Simulation summary

alpha-quartz silicon(IV) oxide, pair made of Sn substituting for Si and P substituting for Si, charge +1, C1 symmetry, atom: the defect's P, with 4 O as neighbours by RPBE at r²SCAN's lattice => highest single-atom vibrational wavenumber with all other atoms frozen 746 1/cm
cubic Y2O3 (space group Ia-3), Al on Y's site next to interstitial H, charge +1, C1 symmetry, atom: the defect's Al, with 4 O and 1 H as neighbours by r2SCAN (remark: the structure may be metastable in r2SCAN) => highest single-atom vibrational wavenumber with all other atoms frozen 468 1/cm, ν̃_E (intermediate-stiffness axis, all other atoms fixed) 461 1/cm, lowest principal Einstein frequency of the atom with the rest of the lattice held fixed 416 1/cm
gallium mononitride, N-on-Ga antisite, charge 0, C3v symmetry, atom: the defect's N, with 3 N as neighbours by r2SCAN (remark: the structure may be metastable in r2SCAN; further local modes may be missing; may depend on the cell's size and k-points) => highest single-atom vibrational wavenumber with all other atoms frozen 582 1/cm, ν̃_E (intermediate-stiffness axis, all other atoms fixed) 529 1/cm, lowest principal Einstein frequency of the atom with the rest of the lattice held fixed 523 1/cm
beta-Si3N4 (space group P63/m), P on Si's site next to interstitial H, charge -2, C1 symmetry, atom: the defect's H, with 1 N as neighbours by r2SCAN => highest single-atom vibrational wavenumber with all other atoms frozen 3216 1/cm, ν̃_E (intermediate-stiffness axis, all other atoms fixed) 1124 1/cm, lowest principal Einstein frequency of the atom with the rest of the lattice held fixed 656 1/cm
monoclinic hafnium(IV) oxide (space group P2_1/c), pair made of interstitial N and Si substituting for Hf, charge +2, C1 symmetry, atom: the defect's N, with 2 O and 1 Si as neighbours by r2SCAN => highest single-atom vibrational wavenumber with all other atoms frozen 1113 1/cm, ν̃_E (intermediate-stiffness axis, all other atoms fixed) 961 1/cm, lowest principal Einstein frequency of the atom with the rest of the lattice held fixed 334 1/cm
indium gallium zinc oxide (space group P2/m), pair made of interstitial H and Li substituting for Zn, Ga and Zn ordered in rows, charge 0, C1 symmetry, atom: the defect's H, with 1 O and 1 Li as neighbours by r2SCAN => highest single-atom vibrational wavenumber with all other atoms frozen 2941 1/cm, ν̃_E (intermediate-stiffness axis, all other atoms fixed) 1195 1/cm, lowest principal Einstein frequency of the atom with the rest of the lattice held fixed 1015 1/cm
elemental silicon, pair made of a substitutional B atom and a substitutional Al atom, charge -1, C3v symmetry, atom: the defect's Al, with 1 B and 3 Si as neighbours by r2SCAN (remark: a nearby empty level may soften the modes too much) => highest single-atom vibrational wavenumber with all other atoms frozen 312 1/cm, ν̃_E (intermediate-stiffness axis, all other atoms fixed) 301 1/cm, lowest principal Einstein frequency of the atom with the rest of the lattice held fixed 286 1/cm
sinoite (disilicon dinitride oxide), pair made of an O monovacancy and C substituting for N, charge 0, C1 symmetry, atom: the defect's C, with 3 Si as neighbours by PBEsol at r²SCAN's lattice => highest single-atom vibrational wavenumber with all other atoms frozen 869 1/cm
monoclinic zirconium(IV) oxide, pair made of C substituting for O and C substituting for O, charge +2, at a 3-fold site of O, C1 symmetry, atom: the other of the defect's two C, with 1 C and 3 Zr as neighbours by r2SCAN (remark: the structure may be metastable in r2SCAN) => highest single-atom vibrational wavenumber with all other atoms frozen 1375 1/cm, ν̃_E (intermediate-stiffness axis, all other atoms fixed) 435 1/cm, lowest principal Einstein frequency of the atom with the rest of the lattice held fixed 380 1/cm
4H-SiC (space group P63mc), C on Si's site next to interstitial H, 4H polytype, charge +1, Cs symmetry, atom: the defect's C, with 3 C and 1 H as neighbours by r2SCAN => highest single-atom vibrational wavenumber with all other atoms frozen 812 1/cm, ν̃_E (intermediate-stiffness axis, all other atoms fixed) 807 1/cm, lowest principal Einstein frequency of the atom with the rest of the lattice held fixed 658 1/cm
α-aluminum(III) oxide, pair made of interstitial H and an O monovacancy, charge -3, C1 symmetry, atom: the defect's H, with 2 Al as neighbours by r2SCAN => highest single-atom vibrational wavenumber with all other atoms frozen 1933 1/cm, ν̃_E (intermediate-stiffness axis, all other atoms fixed) 1495 1/cm, lowest principal Einstein frequency of the atom with the rest of the lattice held fixed 958 1/cm
diamond (carbon), pair made of a substitutional N atom and a substitutional Mg atom, charge +1, C3v symmetry, atom: the defect's N, with 3 C and 1 Mg as neighbours by HSE06 at r²SCAN's lattice => highest single-atom vibrational wavenumber with all other atoms frozen 972 1/cm
diamond-cubic Ge (space group Fd-3m), interstitial H, at the measured lattice, charge +1, D3d symmetry, atom: the defect's H, with 2 Ge as neighbours by r2SCAN => highest single-atom vibrational wavenumber with all other atoms frozen 1943 1/cm, ν̃_E (intermediate-stiffness axis, all other atoms fixed) 334 1/cm, lowest principal Einstein frequency of the atom with the rest of the lattice held fixed 321 1/cm
bixbyite diindium trioxide (space group Ia-3), interstitial N, charge +2, C1 symmetry, atom: the defect's N, with 2 O and 1 In as neighbours by r2SCAN => highest single-atom vibrational wavenumber with all other atoms frozen 947 1/cm, ν̃_E (intermediate-stiffness axis, all other atoms fixed) 777 1/cm, lowest principal Einstein frequency of the atom with the rest of the lattice held fixed 231 1/cm
β-gallium sesquioxide, pair made of Sn substituting for Ga and C substituting for O, charge -1, at a 4-fold site of O and a 6-fold site of Ga, C1 symmetry, atom: the defect's C, with 3 Ga and 1 Sn as neighbours by r2SCAN => highest single-atom vibrational wavenumber with all other atoms frozen 881 1/cm, ν̃_E (intermediate-stiffness axis, all other atoms fixed) 722 1/cm, lowest principal Einstein frequency of the atom with the rest of the lattice held fixed 679 1/cm
2H-tungsten(IV) selenide (space group P6_3/mmc), pair made of interstitial H and P substituting for Se, 2H polytype, at the measured lattice, charge 0, C3v symmetry, atom: the defect's P, with 1 H and 3 W as neighbours by r2SCAN => highest single-atom vibrational wavenumber with all other atoms frozen 575 1/cm, ν̃_E (intermediate-stiffness axis, all other atoms fixed) 382 1/cm, lowest principal Einstein frequency of the atom with the rest of the lattice held fixed 380 1/cm